the reaction CCHCO* → CHC* + CO* on Ni(111) | RPBE//rev-vdW-DF2 | reaction barrier measured from the adsorbed reactant 0.38 eV
SiH2(NEt2)2 adsorbed on hydroxylated monoclinic HfO2(-111), with 2.3 terminal OH, 2.3 bridging OH and 2.3 H2O per nm², coverage 0.57 per nm², intact | rev-vdW-DF2//r2SCAN+rVV10 (remark: not checked against measurements) | adsorption energy (negative if bound) -0.87 eV
water-induced Si–O bond rupture in a low-κ organosilicate modeled as a Si(CH3)3-OSiH3 cluster in aqueous solution, 3 further explicit waters, in pure water, direct path with no adduct | ωB97M-V/C-PCM//B3LYP-D4 (remark: this method missed its lab check; the change with temperature is unreliable) | log10 of the pseudo-first-order Eyring rate constant per bond in s⁻¹ at 80 °C in pure water -12.5 | log10 of the pseudo-first-order Eyring rate constant per bond in s⁻¹ at 160 °C in pure water -9.3
amorphous Ga-Zn-O with Ga:Zn = 5:1, O atom (bonded to 3 Ga; 3.45 Å from the defect) at interstitial H (charge -1; as a hydroxyl; nearest metals Ga at 2.6 Å, Zn at 2.7 Å, Ga at 3.1 Å, Ga at 3.2 Å and Ga at 3.3 Å) | HSE06 on r2SCAN geometries (remark: such values missed their lab check; a learned potential made the glass; metals trap two of the electrons, and in HSE06 such forms are almost never as stable as charge +1; includes a lasting rearrangement of the glass) | ¹⁷O quadrupolar coupling constant C_Q 5.79 MHz
pristine C54-TiSi2(001), tricarbonyl(cycloheptatriene)molybdenum adsorbed, 1.57 nm² cell | r2SCAN+rVV10 (remark: a lower, reacted state exists; includes a rearrangement of the surface; the adsorbed molecule has a nearly broken bond; the slab has a lower form) | change in the cell's dipole moment on adsorption (positive if its positive end points outward) -0.05 e Å | change in work function upon adsorption 0.02 eV | vibrational zero-point term in the adsorption energy -0.06 eV | harmonic adsorption entropy at 250 °C and 1 bar -233 J/(mol K)
amorphous SiO2 slab with an areal density of 4.1 OH per nm², etch step (*O)SiF3 + HF(g) → *OH + SiF4(g) (HF breaking the last Si-O back bond, with a neighbouring group of the surface as the proton's relay; once the site has reacted with 1 HF), at a site where one Si atom starts bonded to F at 1.56, F at 1.57, F at 1.57, O at 1.59 Å, 1.45 nm² cell | ωB97M-V//r2SCAN+rVV10 (remark: not checked against measurements; a better way to the gas may need less; one patch of a glass that a learned potential made; one site of one small amorphous model; the surface is metastable, as it has a lower form) | desorption energy (E_des) of the gas-phase product 0.34 eV
isolated neutral Ni–Ni atom pair, lowest electronic state found | scalar-relativistic r2SCAN | highest occupied molecular orbital energy at a separation of 0.25 Å -3.55 eV | highest occupied molecular orbital energy at a separation of 0.3 Å -4.47 eV | highest occupied molecular orbital energy at a separation of 0.35 Å -5.80 eV | highest occupied molecular orbital energy at a separation of 0.4 Å -6.09 eV | highest occupied molecular orbital energy at a separation of 0.45 Å -5.52 eV | highest occupied molecular orbital energy at a separation of 0.5 Å -5.41 eV
HF2⁻ attack on the phosphosilicate glass (PSG) model cluster PO(OH)2-OPO(OH)2 in water with rupture of the P–O bond, 3 further explicit waters, etchant at 1 mol/L, an alternative to the lowest path found, associative path | LC-ωPBE-D3(BJ)/SMD//B3LYP-D4 (remark: this method missed its lab check) | ΔG‡ at 25 °C (maximum rise in G from the reactants or any prior minimum) 94.5 kJ/mol
Ge(100)-(2×1), with one H on each dimer atom, surface Ge atom (bonded to 4 Ge; 1.3 Å below the surface's top heavy atom; one of 8 alike) | r2SCAN ΔSCF on r2SCAN+rVV10 geometries (remark: a 3p hole stands in for the 3d one) | vacuum-referenced Ge 3d5/2 core-level binding energy calibrated against one experimental peak 33.65 eV | Ge 3d5/2 chemical shift referenced to the substrate's own Ge 3d5/2 line 0.00 eV | Ge 3d5/2 initial-state shift vs. the substrate line -0.06 eV | Ge 3d5/2 final-state shift vs. the substrate line 0.06 eV
an extra F atom in amorphous Ta4N5, in one cell, at the highest saddle of the easiest endless path, with nearby atoms Ta 2.00, Ta 2.15, N 2.16, N 2.21 Å away | r2SCAN (remark: a learned potential made the glass; no mode is imaginary here, as the unstable one also moves the host) | frequency of the lowest of three localized F vibrations with the host held fixed 98 cm^-1 | median of the three fluorine vibration frequencies in the frozen-host approximation 394 cm^-1 | highest of the three local vibrational mode (LVM) frequencies of F in the frozen host 611 cm^-1
polar orthorhombic (Pca21) HfO2 with Er on 6.25% of the cation sites and compensating vacancies on 1.56% of the O sites, stress-free, one quasi-random Hf30Er2O63 cell | r2SCAN (remark: not checked against measurements) | BH 214 GPa | modulus of rigidity (Hill average) 108 GPa
Ir(C2H4)2(acac) adsorbed on Ir(111), acac: acetylacetonate | optB88-vdW//rev-vdW-DF2 (remark: the same calculation in rev-vdW-DF2 missed its lab check) | adsorption energy E_ads (negative = bound) -2.48 eV | ΔE_form (ref. Ir(s), CH4(g), H2O(g), H2(g)) 7.76 eV
AlRh in Pm-3m, suspended (100)-oriented film, 1.94 nm in thickness,, 13 atomic layers, both faces Al-terminated | RPBE on rescaled r2SCAN geometries (remark: this method missed its lab check on elements' work functions) | work function 3.89 eV
hydrogenated amorphous silicon carbide (SiC:H) with 42% H (modelled as Si40C44H60), one N2 molecule | rev-vdW-DF2 on r2SCAN+rVV10 geometries (remark: not checked against measurements; the glass is a bond-switching model) | solution energy E_sol at the lowest-energy site (gas-phase reference, negative = bound, median over 5 simulation cells) 0.07 eV
amorphous Al2O3 with 7.2 OH per 100 Å² of surface, reaction O-[C4H11Si]* + MoCl5 → O-MoCl4* + [C4H11Si]Cl at a full inhibitor layer of butylsilane (bound by SiH3(nBu) + H* → SiC4H11* + H2; 2.7 per nm²), 1.11 nm² cell | optB88-vdW//r2SCAN+rVV10 (remark: not checked against measurements; one patch of a glass that a learned potential made; the slab has a lower form) | E(adsorbed products) − E(separated reactants) -1.06 eV
amorphous In-Zn oxide (In:Zn = 1:5), O atom (bonded to 1 In and 3 Zn at 1.96 to 2.20 Å), defect-free, quenched sample 2 | HSE06 on r2SCAN geometries (remark: such values missed their lab check; a learned potential made the glass) | ¹⁷O quadrupolar coupling constant C_Q -2.00 MHz
Ru at the Σ5 (310)[001] symmetric tilt grain boundary in bcc Mo, 1.27 solute atoms per nm² | RPBE (remark: the same calculation in r2SCAN missed its lab check) | E_seg at the most stable site (reference: most stable site in bulk Mo, negative = bound) -0.65 eV
gas-phase dissociative electron attachment e⁻ + HfBr(NMe2) → Hf(NMe2) + Br⁻ | CCSD(T)//ωB97X-D3(BJ) (remark: not checked against measurements; the spin-orbit correction may lower a closed shell slightly too much) | thermochemical reaction threshold ΔE(0 K) 1.31 eV
hydrogen interstitial defect in amorphous In-Ga-Zn oxide of metal composition In:Ga:Zn = 3:1:1, 168-atom sample no. 7 | DD-PBE0 (remark: a learned potential made the glass; the activation energy is too high, to judge by measurements) | percolation barrier for migration, referenced to the deepest site, charge +1 1.27 eV
monoclinic Ga2O3, nickel incorporated on the gallium sublattice (Ni_Ga), on the Ga site with 6 O neighbours at a mean 2.00 Å, net spin 0 μB at charge +1 and 1 μB at charge 0 | HSE06 (remark: such values missed their lab check) | luminescence band width at 0 K for capture of an electron by the defect with charge +1 0.53 eV
an isolated pair of neutral Na and Rb atoms, lowest electronic state found, relative to the separate atoms | scalar-relativistic ωB97M-V (remark: not checked against measurements) | interaction energy ΔE_int at 0.5 Å 859.3 eV | interaction energy ΔE_int at 0.6 Å 503.0 eV | interaction energy ΔE_int at 0.7 Å 297.0 eV | interaction energy ΔE_int at 0.8 Å 182.3 eV | interaction energy ΔE_int at 0.9 Å 118.2 eV | interaction energy ΔE_int at 1 Å 80.43 eV
a-SiCN:H with 21 at.% H (modeled as Si46N32C26H28), one CO molecule, at one cell's bottleneck, in a ring of 9 Si, 4 C and 5 N atoms, centred 1.4 Å from the nearest atom of the undisturbed glass, closest contact O to H 1.93 Å | r2SCAN+rVV10 (remark: the glass is a bond-switching model; for the intact gas, which may also react with the glass) | length of the diffusive jump over the energy barrier 5.5 angstrom | max. net displacement of a matrix atom in the diffusion jump 0.3 angstrom | barrier height of that single hop above the higher of its two minima, at coarser numerical settings 1.43 eV | energy barrier for that single jump from its lower-energy side at coarser settings 1.96 eV
individual Cu atom on a free-standing 1H-MoS2 membrane with a defect cut from its upper face by removing one Mo and three S atoms bonded to it, where it lands from above, in a periodic sheet of 77 atoms | HSE06+rVV10 on r2SCAN+rVV10 geometries | highest occupied level relative to vacuum on the atom side -6.04 eV | E_LUMO vs. vacuum level on the side with the atom -5.29 eV
bare Ru(0001) versus methylated amorphous SiO2 (a model of SiOCH), with 2.8 Si-CH3 and 1.4 OH per nm², initial uptake of tricarbonyl(1,3-cyclohexadiene)ruthenium after the inhibitor acetylacetone (enol) (100 Pa; a layer with a one-molecule gap in each cell wherever it stays), precursor at 10 Pa | transition-state theory on rev-vdW-DF2//r2SCAN+rVV10 (no better than guessing on published processes) (remark: this method missed its lab check on sticking probabilities; first steps on ideal surfaces, not a film's selectivity; one patch of a glass that a learned potential made; the limits are for a further step that takes 1 s or no time; the slab may have a lower form; this approach missed its lab check on selectivity; uptake on Ru(0001) may be too high) | lower limit of log10 of the uptake-rate ratio Ru(0001)/SiOCH at 150 °C 15.1 | lower limit of log10 of the uptake-rate ratio Ru(0001)/SiOCH at 250 °C 13.5 | lower limit of log10 of the uptake-rate ratio Ru(0001)/SiOCH at 350 °C 12.4 | maximum log10 ratio of uptake rates, Ru(0001) over SiOCH, at 150 °C (upper bound) 17.6 | maximum log10 ratio of uptake rates, Ru(0001) over SiOCH, at 250 °C (upper bound) 15.3 | maximum log10 ratio of uptake rates, Ru(0001) over SiOCH, at 350 °C (upper bound) 13.7
Σ75 (7-51)[11-2] symmetric tilt grain boundary in diamond-cubic C | r2SCAN (remark: not checked against measurements) | σGB (grain boundary energy) 3.074 J/m² | excess volume per unit area 0.06 angstrom
a-InGaZnO (In:Ga:Zn = 2:1:1), 13 O atoms (those within 4 Å of the defect) at an O vacancy (charge 0; the missing O was bonded to 2 In and 2 Zn; nearest metals Zn at 1.6 Å, Zn at 1.9 Å, In at 2.1 Å, In at 2.5 Å and Ga at 3.4 Å) | r2SCAN (remark: not checked against measurements; a learned potential made the glass) | average initial-state O 1s core-level binding energy shift relative to the same atoms in the defect-free structure 0.05 eV
the gas-phase dissociative electron attachment e⁻ + CoMe → Co⁻ + CH3 | CCSD(T)//ωB97X-D3(BJ) (remark: not checked against measurements; spin-contaminated) | thermochemical reaction threshold ΔE(0 K) 1.49 eV
HfO2 in the polar orthorhombic phase (space group Pca2_1, No. 29) with uncompensated V_O on 3.12% of O sites, (111) film at -2% biaxial strain, Hf32O62 cell, uniform polarization reversal through the tetragonal structure | PBEsol (remark: the same calculation in r2SCAN+rVV10 missed its lab check; real films switch at far lower fields) | forward intrinsic coercive field (maximum-slope estimate from the switching path) 15.3 MV/cm | intrinsic Ec from the steepest slope of the path (backward) 15.1 MV/cm
vitreous Si4O5N2, one H2 molecule, at one cell's lowest site, centred 3.17 Å from the nearest atom of the undisturbed glass, closest contact H to O 2.89 Å, at rest | r2SCAN+rVV10 (remark: a learned potential made the glass) | guest harm. vib. freq. (highest, glass fixed) 4340 cm^-1 | rigid-host harmonic frequency ω of guest mode 2 (in descending order of frequency) 230 cm^-1 | harmonic wavenumber ν̃ of the 3rd highest guest mode in a rigid glass matrix 180 cm^-1 | harmonic wavenumber ν̃ of the 4th highest guest mode in a rigid glass matrix 160 cm^-1
gas-phase ion-pair formation e⁻ + GeH3(OiPr) → GeH2(OiPr)⁺ + H⁻ + e⁻ | r2SCAN-D4//ωB97X-D3(BJ) (remark: not checked against measurements) | thermochemical reaction threshold ΔE(0 K) 9.83 eV
Rh2Si in Pnma, (010)-oriented surface, axes: 5.5 × 3.9 × 7.4 Å | optB88-vdW//rev-vdW-DF2 (remark: not checked against measurements) | electron work function 5.1 eV
amorphous-phase InGaZnO4, Ga atom (bonded to 4 O at 1.83 to 1.87 Å), defect-free, quenched sample 2 | r2SCAN with semicore states (remark: such values missed their lab check; a learned potential made the glass) | ⁷¹Ga C_Q -17.1 MHz